DFT results

PBEsol gives ZrWGe2Si2 (C2/m) a lowest optical phonon at the zone centre (negative if imaginary) of 144.8 cm⁻¹, an electron-phonon coupling constant λ of 0.323 and an electrons' mean free path at 300 K of 9.989 nm. r2SCAN gives Cr3N (P6_322, No. 182) (-1.5% biaxial strain parallel to (0001)) a lowest optical phonon at the zone centre (negative if imaginary) of 136.0 cm⁻¹.